DFT results

compound; space group; functional; remark; conduction-band effective mass [m_e]
monoclinic RbTlHgS2 (rubidium thallium mercury sulfide); P2/c; r²SCAN+rVV10; -; 0.40
tetragonal SrVNO2; P4mm; r2SCAN meta-GGA; doubtful; 0.65
SrCa2Zr3N6; C2/m; DFT-LDA; doubtful; 0.24
Rb2KTlCl4; P2/m; DFT-LDA; -; 0.59